Simulation summary

Formula; Space group; Functional; Cell volume per atom [Å3/atom]
La8CuGa2; C2/m; DFT (r2SCAN); 30.3